Task: estimate the PBEsol result for AlGaSb2 (P3m1) ((11-20) biaxial strain, ε = +2%).
Answer: (11-20) out-of-plane strain -1.117 %

Task: estimate the PBEsol result for InScYN3 (P3m1) ((11-20) biaxial strain, ε = -2.4%).
Answer: (11-20) out-of-plane strain 1.550 %

Task: estimate the PBEsol result for NbNaS2 (P63/mmc) ((11-20) biaxial strain, ε = +1.5%).
Answer: (11-20) out-of-plane strain -0.722 %

Q: What does PBE give for wurtzite aluminium antimonide (P63mc) ((11-20) biaxial strain, ε = +1%)?
A: The (11-20) out-of-plane strain is -0.579 %.

Q: What does PBEsol give for IrCo (R-3m) (-0.8% biaxial strain in the (11-20) plane)?
A: The (11-20) out-of-plane strain is 0.463 %.

Q: What does LDA give for Zn2AsBr (P3m1) ((11-20) biaxial strain, ε = -3%)?
A: The (11-20) out-of-plane strain is 2.683 %.

Task: estimate the PBE+D3(BJ) result for PtVHfSe6 (P3m1) ((11-20) biaxial strain, ε = -2%).
Answer: (11-20) out-of-plane strain 1.216 %

Q: What does PBEsol give for MgSnN2 (R3m) (+1% biaxial strain in the (11-20) plane)?
A: The (11-20) out-of-plane strain is -0.624 %.

Q: What does PBEsol give for SnGe (P-6m2) ((11-20) biaxial strain, ε = +2%)?
A: The (11-20) out-of-plane strain is -1.098 %.

Q: What does PBE give for Mn3CdLi2O8 (R-3m) ((11-20) biaxial strain, ε = +3%)?
A: The (11-20) out-of-plane strain is -1.306 %.

Q: What does PBEsol give for InGaAl4N6 (P3m1) (+2.4% biaxial strain in the (11-20) plane)?
A: The (11-20) out-of-plane strain is -1.416 %.

Task: estimate the PBE result for WC-type NbN (P-6m2) (+1.5% biaxial strain in the (11-20) plane).
Answer: (11-20) out-of-plane strain -0.801 %